First-principles data

crystal, system, method, remark, result
initially clean amorphous InGaZnO₄ with 7.7 O atoms per nm² each replaced by 2 Cl, 1.16 nm² cell, r²SCAN+rVV10, "a rebuilt layer, which a real surface needn't reach; from a provisional projection; one patch of a glass that a learned potential made", "baseline mean ICOHP per surviving Zn–O back bond, prior to modification, surface Zn that goes on to bond 1 added Cl -2.01 eV; avg. ICOHP (Zn–O back bonds, intact), after modification, surface Zn bound to 1 added Cl -1.77 eV"
"initially bare α-quartz SiO2(0001), closed by siloxane bridges, after replacing 1.4 O per nm² by S", 1.44 nm² cell, r²SCAN+rVV10, from a provisional projection, "baseline mean ICOHP per surviving Si–O back bond, prior to modification, surface Si that goes on to bond 1 added S -9.06 eV; avg. ICOHP (Si–O back bonds, intact), after modification, surface Si bound to 1 added S -8.75 eV"
initially bare (001)-oriented monoclinic WO₃ with 2.8 × 10¹⁴ S atoms/cm² incorporated in place of O, 1.08 nm² cell, r²SCAN+rVV10, from a provisional projection, "baseline mean ICOHP per surviving W–O back bond, prior to modification, surface W that goes on to bond 1 added S -5.45 eV; avg. ICOHP (W–O back bonds, intact), after modification, surface W bound to 1 added S -5.47 eV"
"restructured, hydroxylated tetragonal-phase SrTiO₃(001) slab, SrO-terminated, with OH bridging pairs of Sr and lattice OH, 0.8 OH per square nanometre swapped for Cl", 1.21 nm² cell, r²SCAN+rVV10, from a provisional projection, "baseline mean ICOHP per surviving Sr–O back bond, prior to modification, surface Sr that goes on to bond 1 added Cl -0.72 eV; avg. ICOHP (Sr–O back bonds, intact), after modification, surface Sr bound to 1 added Cl -0.74 eV"